Formula & Space group & Case & Functional & d$_{min}$(Au–Au) [Å] & Shortest Au–Al distance [Å] & d$_{min}$(Al–Al) [Å] \\
\hline
Au-Al compound AuAl$_2$ & Fm$\bar{3}$m & randomly distributed substitutional Au on Al sites, c = 5.8/100 per lattice site, or 9% relative to Al sites only & PBEsol & 2.70 & 2.49 & 2.84 \\